DFT-PBEsol gives substitutional P on Al sites at the θ-CuAl$_{2}$ (112)[1-10] symmetric tilt boundary (1.21 solute atoms/nm²) (remark: not checked against measurements; may include another fault beside the boundary; a lower structure may exist) a segregation energy at the most favorable site relative to the corresponding bulk CuAl$_{2}$ site, negative if segregating of -0.28 eV.